Computed values

PBEsol gives Li4CoN2 in Immm, no. 71 an average volume per atom of 12 Å³/atom.
revPBE0 gives Sr3Al2O6 in I4/mmm, no. 139 (+2.4% isotropic strain within the (100) plane) a calculated lowest direct bandgap of 4.574 eV. Measurements on unstrained Sr3Al2O6 (Pa-3) find a band gap of 6.3 eV.
RPA@r²SCAN predicts that Mn2NiAl2B2 in Cmmm, no. 65 (remark: doubtful: it includes the strain energy of another functional's geometry) has a formation enthalpy of -0.5 eV/atom.
r2SCAN predicts that Mg8SSe7 in P3m1 (-3% biaxial strain in the (0001) plane) has a calculated electronic band gap of 3.3 eV.
HISS predicts that Fe4Si3Ge5 in C2 has a calculated electronic band gap of 0.9 eV.
HSE06 predicts that Fe6Al2PN in C2/m, no. 12 (remark: doubtful) has a formation enthalpy of 0.0 eV/atom.
WC gives LuSbO4 in P21/c a calculated lowest direct bandgap of 2.642 eV.
HSE12 gives Ge3Bi2Te6 in R3m, no. 160 (ε_[11-20] = +1.5%, uniaxial) a calculated electronic band gap of 0.0 eV. As measured, unstrained Ge3Bi2Te6 (R-3m) has a band gap of 0.24 eV (0 K).
HSE06 predicts that Mg2AgAl in P63/mmc has a calculated electronic band gap of 0.0 eV.
r2SCAN gives Ni3In in P6_3/mmc, no. 194 (+1.5% isotropic strain within the (0001) plane) an average DOS within approximately ±0.2 eV of the Fermi level of 0.815 states/eV per atom, a degree of spin polarisation around EF of -58.93 % and a maximum local spin moment of 0.296 μB.
r2SCAN gives SbTe2 in C2/m, no. 12 (in the unit cell of AsTe2) a mean nearest-neighbor separation of 2.889 Å and a mean distance d_avg of the 5 nearest atoms from the Sb site of 2.981 Å.
HSEsol gives Ag2FeSnS4 in Fmm2 (-1% biaxial strain in the (001) plane) a calculated electronic band gap of 1.4 eV.
r2SCAN predicts that CrCo2 in Cmcm, no. 63 (-1% isotropic strain within the (001) plane) has an average volume per atom of 10 Å³/atom.
MACE-MPA-0 (machine-learned potential) predicts that BaLaMn2S5 in P4/mmm, no. 123 has an elastic constant C44 of 10.44 GPa, a Poisson's ratio (Hill) of 0.354, an isotropic aggregate VP of 4.332 km/s, a polycrystalline shear wave velocity of 2.060 km/s and a Debye temperature from elastic constants of 242.3 K.
HSE06@PBE predicts that Sn2S3Se in P3m1, no. 156 (+3% isotropic strain within the (0001) plane) has a calculated lowest direct bandgap of 1.754 eV.
M06-2X predicts that CaNiF6 in R-3 has a calculated electronic band gap of 8.4 eV.